First-principles data

[HISS] Ga4MgSr (No. 187), (11-20)-oriented surface, 6.6 Å thick film: electronic density of states near the Fermi level (within about 0.2 eV) = 0.389 states/eV per atom
[HSE06+D3(BJ)] Hf2NbS8Zr (No. 6), freestanding sheet, 2-layer: electronic density of states near the Fermi level (within about 0.2 eV) = 0.218 states/eV per atom
[DFT-PBEsol] NbRh5In4 (P4/mmm), (110) surface, 8.6 Å film: electronic density of states near the Fermi level (within about 0.2 eV) = 0.694 states/eV per atom
[DFT-HSE06] AuSn, film, in (110) orientation,, about 15 Å thick, with indium in place of the outermost tin: electronic density of states near the Fermi level (within about 0.2 eV) = 0.344 states/eV per atom
[r2SCAN+SOC] AlCuGa2Sr (No. 119), (100)-oriented surface, 6.3 Å thick film (remark: doubtful): electronic density of states near the Fermi level (within about 0.2 eV) = 0.447 states/eV per atom
[optPBE-vdW] C4Hf5N (No. 87), (001)-oriented surface, 4.6 Å thick film: electronic density of states near the Fermi level (within about 0.2 eV) = 0.316 states/eV per atom
[DFT-HSE06] Hf2Se3 (No. 15), (010)-oriented surface, 16.7 Å thick film: electronic density of states near the Fermi level (within about 0.2 eV) = 0.416 states/eV per atom
[DFT-r2SCAN] AgCrSe3Sn (No. 63), (010)-oriented surface, 21.5 Å thick film: electronic density of states near the Fermi level (within about 0.2 eV) = 0.116 states/eV per atom, spin polarization near EF = 82.87 %, largest on-site spin moment = 3.076 μB
[v2-sregTM] Ir6Nb7 (No. 166), (10-11)-oriented surface, 8.9 Å thick film: electronic density of states near the Fermi level (within about 0.2 eV) = 1.032 states/eV per atom
[rMS-RPBEl] V2WCr3 (Cmmm): electronic density of states near the Fermi level (within about 0.2 eV) = 0.604 states/eV per atom
[DFT-PBEsol] Mn3Ru2CoAs3 (Amm2): electronic density of states near the Fermi level (within about 0.2 eV) = 0.592 states/eV per atom, spin polarization near EF = -42.85 %, G_VRH = 72.15 GPa, modulus of elasticity (Hill average) = 191.4 GPa, largest on-site spin moment = 3.377 μB, Voigt-Reuss-Hill Poisson ratio ν_VRH = 0.327
[DFT-HSE06] Au2Ga2ScY (No. 164), (11-20)-oriented surface, 8.8 Å thick film: electronic density of states near the Fermi level (within about 0.2 eV) = 0.361 states/eV per atom
[DFT-PBEsol] CuTiZr2 (No. 123), (110)-oriented surface, 4.3 Å thick film: electronic density of states near the Fermi level (within about 0.2 eV) = 1.108 states/eV per atom
[DFT-HSE06] CrN3Zr2 (No. 71), (001)-oriented surface, 9.3 Å thick film: electronic density of states near the Fermi level (within about 0.2 eV) = 0.238 states/eV per atom, spin polarization near EF = 25.41 %, largest on-site spin moment = 2.704 μB
[DFT (LDA)] CuNiZr2 (No. 11): electronic density of states near the Fermi level (within about 0.2 eV) = 0.868 states/eV per atom
[DFT-r2SCAN] PPd2 (No. 225), (111)-oriented surface, 16.3 Å thick film: electronic density of states near the Fermi level (within about 0.2 eV) = 0.576 states/eV per atom
[r2SCAN+SOC] Pd5Au4Bi (P4/mmm): electronic density of states near the Fermi level (within about 0.2 eV) = 0.419 states/eV per atom
[r2SCAN+rVV10] Al3CoSn2Y3 (No. 189), (10-10)-oriented surface, 6.2 Å thick film (remark: doubtful): electronic density of states near the Fermi level (within about 0.2 eV) = 0.666 states/eV per atom
[rev-vdW-DF2] Mg4Pt5Y (No. 123): electronic density of states near the Fermi level (within about 0.2 eV) = 0.251 states/eV per atom
[DFT (LDA)] ordered TiS0.5Te1.5 (No. 6), freestanding sheet, 2-layer: electronic density of states near the Fermi level (within about 0.2 eV) = 0.405 states/eV per atom
[HSE12] La2InGa (Fm-3m), (110) surface, 10.8 Å film: electronic density of states near the Fermi level (within about 0.2 eV) = 0.456 states/eV per atom
[HISS] Hf5Ru4V (No. 123), (110)-oriented surface, 6.8 Å thick film: electronic density of states near the Fermi level (within about 0.2 eV) = 0.382 states/eV per atom, spin polarization near EF = -34.80 %, largest on-site spin moment = 2.849 μB
[SG4] Ru6Ti5W, film, in (001) orientation,, approximately 13 Å thick, {110} in cubic notation, with aluminum replacing the outermost ruthenium: electronic density of states near the Fermi level (within about 0.2 eV) = 0.573 states/eV per atom
[DFT-PBEsol] BiN2STi4 (No. 187): electronic density of states near the Fermi level (within about 0.2 eV) = 0.531 states/eV per atom, G_VRH = 80.45 GPa, modulus of elasticity (Hill average) = 206.4 GPa, elastic constant C11 = 274.2 GPa, elastic constant C12 = 120.3 GPa, elastic constant C13 = 100.6 GPa